DFT results

r2SCAN+rVV10 predicts that tetragonal Ac5RbSe8 (I-4) has a volume of 29.9 Å³ per atom.

r²SCAN predicts that tetragonal InAg2Ca3 (P4/mmm) has a wavelength (dip in reflectance) of 420 nm and a reflectance (dip in reflectance) of 47 %.

r²SCAN gives orthorhombic Ga2InCu (Cmcm) a mean Bader charge (Cu) of -0.40 e, a mean Bader charge (In) of 0.40 e and a mean Bader charge (Ga) of 0.00 e.

r²SCAN predicts that tetragonal Zn6AgFe (P4/mmm) has a plasma frequency of 4.64 eV, a rms Fermi velocity of 5.76 ×10⁵ m/s, a resistivity times mean free path of 15.2 ×10⁻¹⁶ Ω m², a lowest plasma frequency of 2.79 eV, a highest plasma frequency of 5.33 eV and a resistivity times mean free path along best axis of 12.0 ×10⁻¹⁶ Ω m².

r²SCAN predicts that tetragonal SnScLa2C (P4/mmm) (remark: metallic, and in good metals electrons carry most of the heat) has a bulk over shear modulus of 1.57, a longitudinal sound speed of 4.82 km/s, a transverse sound speed of 2.83 km/s, a mean sound speed of 3.14 km/s, a Debye temperature of 318 K and a minimum lattice thermal conductivity of 0.67 W/(m K).

r²SCAN gives MgMn6GaGe5 (Cm) an elastic constant (C46) of -1.1 GPa.

r²SCAN predicts that orthorhombic ZnScY (Pnma) has a resistivity times mean free path along worst axis of 105 ×10⁻¹⁶ Ω m².

r²SCAN gives Pt2Bi2O7 pyrochlore an elastic constant (C11) of 292 GPa, an elastic constant (C12) of 153 GPa and an elastic constant (C44) of 92.9 GPa.

HSE06 gives orthorhombic CuGeON (Pmc21) a computed least direct gap of 2.70 eV and a computed band gap with spin-orbit coupling of 2.31 eV.

r²SCAN predicts that orthorhombic NbTa2C3 (Immm) (remark: metallic, and in good metals electrons carry most of the heat) has an electronic thermal conductivity by Wiedemann Franz at 300 K of 33 W/(m K), a bulk over shear modulus of 1.45, a longitudinal sound speed of 7.21 km/s, a transverse sound speed of 4.32 km/s, a mean sound speed of 4.78 km/s, a Debye temperature of 637 K and a minimum lattice thermal conductivity of 1.8 W/(m K).

r²SCAN gives A15 V3Au (Pm-3n) a mean spins with what they induce (V) of 1.49 μB.

r²SCAN gives rhombohedral AlIr3Pu2 (R-3m) an electrons per atom (filled shells, Pu 6d) of 2.5, a band centre from the Fermi level (filled shells, Pu 6d) of -3.19 eV, an electrons per atom (filled shells, Pu 5f) of 5.3, a band centre from the Fermi level (filled shells, Pu 5f) of -1.26 eV, an electrons per atom (filled shells, Ir 5d) of 7.9 and a band centre from the Fermi level (filled shells, Ir 5d) of -2.90 eV.

r²SCAN predicts that tetragonal Sn3Zn4Sr2Ge (P-4m2) has a states at Fermi level with spin-orbit coupling of 0.26 per eV per atom.

r²SCAN predicts that NaRa2ReO6 (Fm-3m) has a formation energy of -2.50 eV per atom.

r²SCAN gives V3W3Ge2 (R32) a bulk modulus of 244 GPa.

r²SCAN predicts that orthorhombic ZnPt2Fe (Pmmm) has an elastic constant (C44) of 96.3 GPa, an elastic constant (C55) of 59.5 GPa and an elastic constant (C66) of 95.5 GPa.